[B2GP-PLYP-D3(BJ)//ωB97X-D3(BJ)] WF5(SH) → WF5 + SH (gas phase) (remark: not checked against measurements): bond dissociation energy at 0 K = 2.45 eV
[ωB97M-V//r2SCAN+rVV10] hydroxylated (101) surface of α-cristobalite SiO2, 4.9 OH nm⁻², all single silanols, reaction O-H* + SiMe3(OEt) → O-SiMe2(OEt)* + CH4 (first ligand exchange), surface supercell of 1.63 nm² (remark: r2SCAN+rVV10 missed its lab check on barriers): activation barrier (from the adsorbed state) = 2.10 eV, transition-state energy (relative to the separated reactants) = 1.23 eV, reverse barrier (from the adsorbed products) = 3.39 eV, overall barrier (largest rise from any state to a later one, desorption included) = 2.10 eV
[rev-vdW-DF2 on r2SCAN+rVV10 geometries] glassy Si4O5N2, reaction Si-N + H2O → Si-OH + H-N of one molecule with one Si-N bond, single representative site, d(Si–N) = 1.73 Å, attacked Si coordination: 2 O + 2 N, leaving N coordination: 3 Si, ∠Si–N–Si = 107° and 129° to the breaking bond (remark: barely checked against measurements; a learned potential made the glass; other bonds change too; probably about 0.2 eV too low, to judge by coupled cluster on molecules; includes the molecule's move from another atom, where it may react more easily; the attacked bond doesn't fully break): activation barrier (from the molecule's lowest state beside the bond) = 1.89 eV
[DFT-LDA] Ca-substituted ZnO in the zinc blende structure, with a Ca cation site fraction of 4.17%, fully relaxed Zn46Ca2O48 supercell, one special quasi-random structure (remark: not checked against measurements): energy relative to the wurtzite phase = 15.4 meV per formula unit